Simulation summary

When La4Pt2Pd2As3P (space group Imm2) is calculated with r2SCAN meta-GGA, the energy of mixing from La2PtPdP2 and La2PtPdAs2 in the P-6m2 structure is 5.152 meV/atom.